First-principles data

formula	symmetry	system	functional	result
Sc2NiP	Amm2, orthorhombic	-	AM05	DOS near EF (about ±0.2 eV) 0.764 states/eV per atom; avg. Fermi velocity vF 2.360 10⁵ m/s
LiS8	P-1	-	rVV10	DOS near EF (about ±0.2 eV) 0.266 states/eV per atom
NbRu2RhAl2	P4mm, tetragonal	-	r²SCAN	DOS near EF (about ±0.2 eV) 0.451 states/eV per atom; direction-averaged Drude plasma frequency 4.131 eV; ab-plane unscreened plasma frequency 4.689 eV; c-axis Drude plasma frequency 2.686 eV; product of resistivity and electron mean free path, averaged over directions 15.30 10⁻¹⁶ Ω m²; ρ0λ within the basal plane 11.45 10⁻¹⁶ Ω m²
Y3Ru2Cd	P4/mmm, tetragonal	using the Y3Ru2In cell parameters	GAM	DOS near EF (about ±0.2 eV) 0.730 states/eV per atom
NbSiP	P4/nmm, tetragonal	strained +1.5% in shear between [001] and [110]	HSE06	DOS near EF (about ±0.2 eV) 0.166 states/eV per atom; energy relative to the unstrained structure 0.306 meV atom⁻¹; shear stress τ 0.471 GPa
Sc3PtGa3Si2	P-62m, hexagonal	-	GGA-PBEsol	DOS near EF (about ±0.2 eV) 0.434 states/eV per atom; VRH shear modulus G 62.45 GPa; E_VRH 159.3 GPa; C11 176.9 GPa; C12 88.24 GPa; C13 83.37 GPa
AuAg	R-3m, rhombohedral	-	LAK	DOS near EF (about ±0.2 eV) 0.277 states/eV per atom; avg. Fermi velocity vF 13.93 10⁵ m/s
PtNiCoAl3	P4mm, tetragonal	-	AM05	DOS near EF (about ±0.2 eV) 0.495 states/eV per atom
SrMgAg2Zn2	P-3m1, trigonal	-	GGA-PBEsol	DOS near EF (about ±0.2 eV) 0.423 states/eV per atom
HfPdCuIn	F-43m, cubic	-	HSE06	DOS near EF (about ±0.2 eV) 0.256 states/eV per atom; avg. Fermi velocity vF 6.832 10⁵ m/s
Sc3Ni2Ga	P4/mmm, tetragonal	-	AM05+SOC	DOS near EF (about ±0.2 eV) 0.676 states/eV per atom
SrNi2Cd	R-3m, rhombohedral	-	HSE06	DOS near EF (about ±0.2 eV) 0.357 states/eV per atom